First-principles data

cubic Ir$_6$In$_2$B (No. 225)
functional: DFT-r2SCAN
total magnetic moment per atom: 0.00 Bohr magnetons per atom